Computed values

When Ni4CuAl3 (space group Pmmm) is calculated with WC, the DOS near E_F (about ±0.2 eV) is 0.579 states/eV per atom.

When Hf3AlN2 (space group Immm, No. 71) is calculated with DFT-r2SCAN, the enthalpy of formation is -0.99 eV atom⁻¹.

When BaLaFeSnO6 (space group Pc, No. 7) is calculated with vdW-DF-cx (remark: not the ground state), the maximum atom-resolved spin moment is 3.990 μB.

When MgIn2SiN4 (space group I-42m, No. 121) is calculated with DFT-PBEsol, the elastic Debye temperature θ_D is 518.5 K.

When CdZn2O3 (space group I-4m2) is calculated with DFT-r2SCAN, the enthalpy of formation is -1.47 eV atom⁻¹.

When Nb3Ru4Ti (space group I4/mmm) is calculated with OFR2, the DOS near E_F (about ±0.2 eV) is 0.914 states/eV per atom.

We ran DFT-r2SCAN on VRe (space group P2_1/m, No. 11) and found that its density is 14.15 g/cc, its mean nearest-neighbour (NN) spacing is 2.562 Å, its a-axis length is 2.653 Å, its unit cell dimension b is 4.284 Å, its lattice constant c is 4.984 Å and its conventional unit cell angle β is 100.7 degrees.

We ran MS0 on Sr2RhZnN (space group P4/mmm) and found that its DOS near E_F (about ±0.2 eV) is 0.397 states/eV per atom.